Calculated properties

formula, symmetry, system, theory, remark, result
N_O near the a-Al2O3/a-In3GaZn2O8 interface, -, "site with 1 Ga, 1 In and 2 Zn neighbors in amorphous In3GaZn2O8, 6.9 Å away from interface 1", HSE06, one site in one model; the glass itself may hold the carrier; includes a wider rearrangement of the stack; not converged with the cell's size; this method missed its lab check; includes rebonding, ΔQ = (Σ m_i ΔR_i²)^½ between charge states +5 and +3 21.7 amu^½ Å
rutile SnO2, P42/mnm, "Ag on Sn's site, net spin 1 μB at charge 0 and 2 μB at charge -1", DD-r²SCAN, -, "ΔQ in the one-dimensional configuration coordinate diagram (0/-1) 1.53 amu^½ Å; max. atomic displacement, 0/-1 0.12 angstrom"
carbon, Fd-3m, "substitutional nitrogen (N(C)), net spin moment: 0 μB for charge +1, 1 μB for charge 0", r²SCAN, -, "ΔQ in the one-dimensional configuration coordinate diagram (+1/0) 1.40 amu^½ Å; max. atomic displacement, +1/0 0.24 angstrom"
3C-silicon carbide, F-43m, "silicon-site beryllium (Be(Si)), net spin moment: 1 μB for charge -1, 0 μB for charge -2", r²SCAN, -, "ΔQ in the one-dimensional configuration coordinate diagram (-1/-2) 1.06 amu^½ Å; max. atomic displacement, -1/-2 0.23 angstrom"
zinc blende ZnTe, -, "hydrogen in an interstitial position (H(i)), net spin moment: 1 μB for charge 0, 0 μB for charge -1", r²SCAN, one charge is never the lowest (negative U), "ΔQ in the one-dimensional configuration coordinate diagram (0/-1) 14.70 amu^½ Å; max. atomic displacement, 0/-1 2.39 angstrom"
wurtzite gallium nitride, P63mc, "lithium–scandium complex (Li(Ga)–Sc(Ga)), net spin moment: 2 μB for charge 0, 1 μB for charge -1", HSE06, the spin is unsure, "ΔQ in the one-dimensional configuration coordinate diagram (0/-1) 1.72 amu^½ Å; max. atomic displacement, 0/-1 0.17 angstrom"
interstitial F near the interface of amorphous HfO2 on amorphous InGa3Zn2O8, -, "5.4 Å into the amorphous InGa3Zn2O8 from interface 1, bonded to 1 Ga at charge +1, bonded to 2 Zn at charge -1", HSE06, one site in one model; a metastable level; the glass itself may hold the carrier; includes a wider rearrangement of the stack; involves a charge at which the stack's own anions bond to each other; the defect moves or rebonds away from this site; this method missed its lab check; includes rebonding, ΔQ = (Σ m_i ΔR_i²)^½ between charge states +1 and 0 20.4 amu^½ Å
monoclinic gallium oxide, -, "titanium–vacancy complex (Ti(Ga)–Va(O)), Ga site: 6-fold O coordination, mean distance 2.00 Å, O site: 4-fold Ga coordination, mean distance 2.01 Å, net moment 0 μB (q = +3) and 1 μB (q = +2)", r²SCAN, one charge is never the lowest (negative U); the pair isn't bound at some charges, "ΔQ in the one-dimensional configuration coordinate diagram (+3/+2) 1.60 amu^½ Å; max. atomic displacement, +3/+2 0.12 angstrom"